DFT results

CsV₃Se₃ (cesium vanadium selenide) [P2₁/m], double counting: fixed, kelvin: 600 | r2SCAN+DMFT at 600 K with a fixed double counting | magnetic-ion character at the poorer band edge in DMFT, set to 0 if gapless or if a wide band determines the gap 0.00 %
intermetallic VPd₅ [Cmmm] | DFT-r2SCAN | bulk elastic modulus 183 GPa
tetragonal silver gallium disulfide (1 1 0) surface | DFT-r2SCAN | E_vac − E_VBM 6.25 eV
GeS₂ (germanium disulphide) [I4̄] | DD-r2SCANH with spin-orbit coupling | E_g^dir − E_g (DD-r2SCANH) 0.00 eV
intermetallic CoNiPd₂ [P6̄m2] | DFT-r2SCAN | ΔH_f 0.09 eV per atom
NiN2O2F4 [Pnnm] | G0W0 from HSE06 | spin-conserving E_g^dir (G0W0/HSE06) 3.88 eV | CBM exchange splitting (G0W0, HSE06 starting point) 0.04 eV | G0W0 quasiparticle band gap with an HSE06 starting point 3.74 eV | valence band edge spin splitting (HSE06+G0W0) 0.78 eV
CuNiFeKrS4 [P-3] | r2SCAN+rVV10 | D_calc 3.97 g/cc | energy above the lowest-energy combination of other phases 98 meV/atom | crystal binding energy relative to isolated atoms 3.64 eV per atom | N(E_F) 0.24 per eV per atom
AgNbSiS₄ [Amm2] | r2SCAN+rVV10 | ΔH_f -0.74 eV per atom